Computed values

formula & system & functional & work function φ [eV] \\
\hline
SrGaAl & film, in (11$\bar{2}$0) orientation,, about 11 Å thick, with Cd for the outermost Al & DFT (PBEsol) & 3.7 \\